Computed values

[DFT-r2SCAN] triclinic In4HfRu(BO3)6(112) surface (P-1), on: cation (remark: with the H2O split): adsorption energy of H2O on a metal or metalloid ion = -1.80 eV, adsorption energy of CO on a metal or metalloid ion less that of H2O = -1.23 eV
[r²SCAN+U] monoclinic TiO2(110) surface (C2/m), on: cation: adsorption energy of H2O on a metal or metalloid ion = -0.91 eV, adsorption energy of NH3 on a metal or metalloid ion = -1.18 eV, adsorption energy of H2O on a metal or metalloid ion less that of NH3 = 0.27 eV
[DFT-r2SCAN] orthorhombic Hg2GeO4(010) surface (Fddd), on: cation (remark: with the H2O split): adsorption energy of H2O on a metal or metalloid ion = -1.04 eV
[r²SCAN+U] monoclinic MnTi3O8(001) surface (P2/m), on: cation (remark: with the H2O split): adsorption energy of H2O on a metal or metalloid ion = -0.96 eV, adsorption energy of H2O on a metal or metalloid ion less that of NH3 = 0.29 eV
[r²SCAN+U] MoBO3 (R-3c), (10-14) surface, on: cation: adsorption energy of H2O on a metal or metalloid ion = -1.54 eV, adsorption energy of NH3 on a metal or metalloid ion = -1.76 eV, adsorption energy of H2O on a metal or metalloid ion less that of NH3 = 0.22 eV
[DFT-r2SCAN] monoclinic YSb5O14(100) surface (P2_1), on: cation (remark: with the H2O split): adsorption energy of H2O on a metal or metalloid ion = -1.04 eV, adsorption energy of H2O on a metal or metalloid ion less that of NH3 = 0.23 eV
[r²SCAN+U] LiNbO3-type ZnTiO3(11-20) surface (R3c) (remark: with the H2O split): adsorption energy of H2O on a metal or metalloid ion = -1.32 eV, adsorption energy of H2O on a metal or metalloid ion less that of NH3 = 0.10 eV
[r²SCAN+U] tetragonal Sr2NiMoO6(101) surface (I4/m) (remark: with the H2O split): adsorption energy of H2O on a metal or metalloid ion = -1.81 eV, adsorption energy of CO on a metal or metalloid ion less that of H2O = 1.16 eV
[r²SCAN+U] SrV10O15 (Cmce), (101) surface (remark: with the H2O split): adsorption energy of H2O on a metal or metalloid ion = -2.29 eV, adsorption energy of CO on a metal or metalloid ion less that of H2O = 0.72 eV
[DFT-r2SCAN] Ra2CeRuO6 (Fm-3m), (111) surface, on: cation (remark: with the H2O split): adsorption energy of H2O on a metal or metalloid ion = -1.22 eV, adsorption energy of CO on a metal or metalloid ion less that of H2O = -1.05 eV
[DFT-r2SCAN] CuVMoTeO8 (P-1), (10-1) surface, on: cation: adsorption energy of H2O on a metal or metalloid ion = -0.69 eV, adsorption energy of NH3 on a metal or metalloid ion = -1.17 eV, adsorption energy of H2O on a metal or metalloid ion less that of NH3 = 0.49 eV
[r²SCAN+U] tetragonal CeNbO4(001) surface (I4_1/a): adsorption energy of H2O on a metal or metalloid ion = -0.97 eV, adsorption energy of CO on a metal or metalloid ion = -0.34 eV, adsorption energy of CO on a metal or metalloid ion less that of H2O = 0.63 eV